Calculated properties

PBEsol run on TaTiGaO6 (space group P4_2nm, no. 102), at 7.5 gigapascals finished: theoretical E_g^dir = 1.771 eV
PBEsol+D3 run on Ba3AsPO8 (space group R3m, no. 160), +4.5% uniaxial deformation along [0001], cell otherwise fixed finished: theoretical E_g^dir = 4.266 eV
TPSS run on ordered InP0.75As0.25 (space group Amm2, no. 38), uniaxially strained by +2% along [001] finished: theoretical E_g^dir = 0.402 eV
PBEsol run on Al2ScYN4 (space group Pmm2, no. 25), uniaxially strained by -4.5% along [100] finished: theoretical E_g^dir = 0.679 eV
PBE run on Ba2TiSi2O8 (space group P4bm), +4.5% biaxial strain in the (001) plane finished: theoretical E_g^dir = 3.296 eV
HSE06@PBE run on SiC3 (space group Imm2, no. 44), uniaxially strained by +1% along [100] finished: theoretical E_g^dir = 2.188 eV
GW (G₀W₀@PBE) run on ZnSiN2 (zinc silicon nitride) (space group R3m, no. 160) finished: theoretical E_g^dir = 1.971 eV
HSE06@PBE run on InLiPI (space group R3m, no. 160), at 2 gigapascals finished: theoretical E_g^dir = 1.568 eV
GW (G₀W₀@LDA) run on antifluorite dilithium oxide finished: theoretical E_g^dir = 8.355 eV
r2SCAN run on Ge2Bi2SeTe4 (space group Cm, no. 8), (001) in-plane biaxial strain of +3%, no out-of-plane cell relaxation finished: theoretical E_g^dir = 0.382 eV
revPBE run on CdPbSe2 (space group R-3m, no. 166) finished: theoretical E_g^dir = 0.842 eV
HSE06@PBE run on ordered Sn0.5Si4.5C (space group P3, no. 143) finished: theoretical E_g^dir = 1.753 eV
PBEsol0 run on Pt2ZnCdF12 (space group P-1, no. 2) finished: theoretical E_g^dir = 4.886 eV
HSE06@PBE run on Ge4SSe2Te (space group Pm, no. 6) finished: theoretical E_g^dir = 1.049 eV
PBEsol run on Al2Ga4InYN8 (space group Pm, no. 6), uniaxially strained by +2.4% along [100] finished: theoretical E_g^dir = 1.381 eV
HSE06@PBE run on chalcopyrite lithium aluminum ditelluride, lattice fixed to that of LiGaTe2 finished: theoretical E_g^dir = 3.047 eV
r2SCAN run on Sn2SiGeO8 (space group P1), +1.6% biaxial strain in the (010) plane finished: theoretical E_g^dir = 3.188 eV
B3LYP run on ordered Ti0.25Hf0.75O2 (space group Cmmm, no. 65) finished: theoretical E_g^dir = 4.498 eV
r2SCAN run on Sc2Sb2SeS3Te2, two-dimensional crystal finished: theoretical E_g^dir = 1.655 eV
HSE06@PBE run on ordered Hf0.5Zr0.5O2 (space group Pc, no. 7), uniaxially strained by +1.5% along [001] finished: theoretical E_g^dir = 5.795 eV
PBEsol run on HfGeSi4N8 (space group Pm, no. 6), under biaxial strain of +2.4% in the (001) plane finished: theoretical E_g^dir = 2.988 eV
PBE run on HfTi3O8 (space group P-4m2), +2.25% shear strain between [110] and [001] (remark: doubtful: the cells may differ in a second way, such as a distortion that only some of them made, so their differences needn't come from the stated change) finished: theoretical E_g^dir = 2.249 eV
HSE06@PBE run on Sr2ZrHfO6 (space group Pmm2) finished: theoretical E_g^dir = 5.751 eV
HSE06 run on 4H-stannic sulfide (space group P6_3mc, no. 186), under biaxial strain of -0.8% in the (0001) plane finished: theoretical E_g^dir = 2.280 eV; vs lab value: unstrained SnS2 (CdI2 type, P-3m1): smallest direct gap 2.88 eV (single crystal, forbidden direct transitions, optical absorption)